According to r2SCAN+rVV10, Cd[B(OH)4]2·2H2O in P2/c has an electron effective mass m$_{e}$* at 5° from c of 0.51 m₀, an electron effective mass along b of 0.53 m₀ and a CB effective mass m$_{e}$* at 5° from the a* direction of 0.59 m₀.